Calculated properties

At the r2SCAN+rVV10 level, the band of the O-H stretch of weakly hydrogen-bonded OH bonded to two Al (one mode per cell) at the reacting site before the step O-MoCl4* + H2O → O-MoCl3(OH)* + HCl (earlier: MoCl5 binds at O-H and loses Cl as HCl) on hydroxylated α-Al2O3(0001), with 15.3 bridging OH per nm² (1.4 nm² cell) (remark: such values missed their lab check in r2SCAN+rVV10) shows a ν̃_harm of 3729 1/cm and a harmonic frequency with H replaced by D of 2718 1/cm. At the r2SCAN+rVV10 level, a gain peak (mostly the O-C stretch of CH3 bonded to O) in the infrared difference spectrum (after less before, reacting groups only, field normal to the surface, 20 cm-1 line width) of the step Si-H* + Hf(OMe)4 → Si-Hf(OMe)3* + MeOH on Si(100)-(2×1):H with one H bonded to each Si of every dimer (1.2 nm² supercell) (remark: the product may have lower forms) shows a ν̃_harm of 1223 1/cm. According to HSE06-D3(BJ), the band of the antisymmetric N-C stretch of CH3 bonded to N (one mode per cell) at the reacting site after the step SiMe3(NMe2) → SiMe3* + NMe2* on bare (100) facet of MgO (1.4 nm² supercell) (remark: such values missed their lab check in r2SCAN+rVV10; the product may have lower forms) has a ν̃_harm of 1193 1/cm. At the PBEsol level, the band of the torsion of OH2 bonded to La (mixed with the rock of OH2 bonded to La; one mode per cell) at the reacting site after the step La-O-H* + Hf(NMe2)4 → La-O-Hf(NMe2)3* + HNMe2 (earlier: LaCp3 binds at O-H and loses Cp as CpH, then H2O replaces the grafted group's Cp with OH, releasing CpH (twice)) on (101)-oriented alpha-cristobalite SiO₂ with 4.9 Q3 Si-OH surface sites per nm² (1.6 nm² supercell) (remark: such values missed their lab check in r2SCAN+rVV10; another conformer than in r2SCAN+rVV10; other bonds also changed, which the equation doesn't show; the product may have lower forms) shows a ν̃_harm of 526 1/cm. According to PBEsol, the band of the symmetric Hf-O stretch of OH bonded to two Hf (2 modes per cell) at the reacting site after the step O-H* + HfCl4 → O-HfCl3* + HCl on amorphous HfO2 with 6.7 OH per nm² (1.2 nm² cell) (remark: such values missed their lab check in r2SCAN+rVV10; one small patch, and a learned potential made the glass; the product may have lower forms; less sure, as it couples to atoms that were held) has an ω_harm (intensity-weighted mean) of 450 1/cm. At the rev-vdW-DF2 level, the band of the rock of CH3 bonded to C (mixed with the rock of CH3 bonded to N; rock of CH2 bonded to C and N; the highest in wavenumber of 3 such; 2 modes per cell) at the reacting site after the step Hf(NEtMe)4 → Hf(NEtMe)3* + NEtMe* on clean (0001) surface of the β polymorph of Si₃N₄ (1.5 nm² supercell) (remark: such values missed their lab check in r2SCAN+rVV10; the product may have lower forms) shows an ω_harm (intensity-weighted mean) of 1184 1/cm. According to PBEsol, the F interstitial complexed with the O interstitial (Fᵢ–Oᵢ) in Ge (at the measured lattice, charge +1, Cs symmetry, local vibrational mode: the 3rd highest of 4, mainly a stretch of Ge-F) has a harmonic wavenumber for a supercell of 64 lattice sites with single-k-point sampling of 435 1/cm. According to RPBE at r2SCAN's lattice, the H interstitial complexed with the H interstitial (Hᵢ–Hᵢ) in α-quartz GeO₂ (charge 0, C2 symmetry, local vibrational mode: the 3rd highest of 5, a rattling of H2 mixed with its rotation, which is far from harmonic, in a phonon gap) (remark: its lab check passed, but had no case like this) has a ν_harm of 707 1/cm.